According to r2SCAN+rVV10, a surface Si atom (bonded to 5 Si; 2.3 Å below the adsorbate-free surface's top heavy atom) beside reacted AlMe3 (split into C2H6Al (on Si) and CH3 (on Si)) on bare Si(111) reconstructed 2×2 with adatoms and rest atoms (coverage 0.65 per nm²) (remark: the real surface's full reconstruction is left out; other products may be lower) has a lower end of the Si–Si bond-length range of 2.28 Å and a longest Si–Si bond length of 2.47 Å.
According to HSE06 ΔSCF, an added Cl atom (bonded to 1 O at 1.62 Å and 1 Ga at 2.40 Å with an angle of 94°; 1.2 Å into the amorphous Al2SiO5 from the interface at the Ga face (0001) of GaN) at a Ga dangling bond (backed by three N) with added Cl (charge +2; at the interface at the Ga face (0001) of GaN) in a stack of Al2SiO5/GaN(0001) (remark: atoms' shifts narrowly missed their lab check; one small model of the interface; includes a wider rearrangement of the stack; atoms move off their sites) has a Cl 2p3/2 line position on the binding-energy scale (GaN VBM at zero, calibrated to one measured line) of 200.17 eV.
At the HSE06 level, polar orthorhombic (Pca21) HfO2 with S on 6.25% of the anion sites (stress-free, Hf32O60S4 cell) (remark: not checked against measurements) shows a computed electronic band gap (counting any defect levels) of 3.99 eV.
According to r2SCAN-D4//ωB97X-D3(BJ), gaseous LaCp2Br (name: bromobis(cyclopentadienyl)lanthanum) (remark: not checked against measurements) has an IP_vert of 7.96 eV, an IP_ad of 7.79 eV, an E(neutral) − E(anion) with both at the neutral equilibrium geometry of 0.70 eV, an adiabatic electron affinity of 0.83 eV and a vertical detachment energy of the anion of 0.83 eV.
At the r2SCAN ΔSCF on r2SCAN+rVV10 geometries level, a C atom (in C4H9AlO; bonded to 3 H and Al) of the adsorbed product of the step O-AlMe(OiPr)* + H → O-AlMe(OCMe2)* + H2 (earlier: AlMe2(OiPr) monomer binds at O-H and loses Me as CH4) on α-cristobalite SiO2 (101) with silanol number αOH = 4.9 nm⁻² (single silanols) (coverage 0.61 per nm²) (remark: not checked against measurements; the product may have lower forms) shows an initial-state part of the C 1s shift (relative to C bonded to 3 H and Al in gaseous AlMe2(OiPr)) of -0.04 eV.
According to r2SCAN+rVV10//rev-vdW-DF2, the reaction Si2Cl6* → SiCl2SiCl3* + Cl* on Ni-terminated δ-Ni2Si(100) (axes b < a < c) precovered with 3.8 Cl per nm² (1.05 nm² cell) (remark: the same calculation in rev-vdW-DF2 missed its lab check on clean surfaces' barriers; the layer rearranges into a higher form than its reference, and a lower one may exist; any barrier to entering the layer is left out; DFT didn't follow the whole path) has an apparent activation barrier, referenced to the gas-phase reactant of -0.94 eV.
At the rev-vdW-DF2 level, atomic Si on the Cu(100) surface (1.7 Si atoms/nm², most stable site) shows a lowest of the three vibrational frequencies of Si (host atoms fixed) of 233 cm^-1, a ν_mid(Si) (middle of 3 modes, fixed host) of 237 cm^-1 and a largest of the three silicon vibration frequencies in the rigid-lattice approximation of 255 cm^-1.
According to PBEsol on r2SCAN geometries, vacancy-mediated lanthanum diffusion in Os [No. 194] (on Os's site, paired with a vacancy of Os) (remark: not checked against measurements) has an in-plane migration barrier, (001) plane of 4.12 eV and an upper bound on the barrier to 3D long-range migration, Em of 4.24 eV.
According to rev-vdW-DF2, the reaction Ru(dmpd)2* + O* → Ru(CH3C(CH)CHC(CH2)CH3)(dmpd)* + OH* on Ru(0001) (dmpd: 2,4-dimethylpentadienyl) (remark: this method missed its lab check; a lower path, on which other bonds change too, may exist; the barrier may be far too high, as the path may not begin at the reactant's lowest pose) has a ΔE‡ from the separately adsorbed reactants of 1.48 eV.
At the r2SCAN+rVV10//rev-vdW-DF2 level, the reaction Hf(cyclo[CCHCHCHCH])Cp(NH)* → Hf(cyclo[CCHCHCHCH])(Cp)* + NH* on Hf/N-terminated HfN(100) (remark: this method puts whole depositions too far uphill) shows a reaction energy at infinite separation of the adsorbed species of 1.81 eV.
According to HSE06 on r2SCAN geometries, a metal with a share of the trapped electrons at an O vacancy holding one H (charge -1; with two electrons trapped on metals) in amorphous mixed oxide of indium, gallium and zinc in the atomic proportions 2:1:1 (remark: such values missed their lab check; a learned potential made the glass; most sites may ionize in a larger cell; some sites aren't minima in HSE06; some sites include a lasting rearrangement of the glass; most sites are probably less stable than at charge +1) has a ⁷¹Ga nuclear quadrupole coupling constant C_Q (largest absolute value, 21 sites with Ga in that position) of 40.1 MHz, a std. dev. (1σ) of abs(C_Q) for ⁷¹Ga over 21 sites where the atom is Ga of 6.6 MHz, a site-averaged size of the nuclear quadrupole coupling constant C_Q of ⁷¹Ga over 16 sites with 3 O neighbors of 22.0 MHz and a site-averaged size of the nuclear quadrupole coupling constant C_Q of ⁷¹Ga over 3 sites with 4 O neighbors of 18.4 MHz.
According to r2SCAN, an In atom (bonded to 4 O at 2.00 to 2.09 Å) in amorphous mixed oxide of indium, gallium and zinc in the atomic proportions 1:4:1 (defect-free, quenched sample 6) (remark: such values missed their lab check, which had only other elements; a learned potential made the glass) has an indium-115 quadrupolar coupling C_Q of 189 MHz and a quadrupolar asymmetry of 0.67.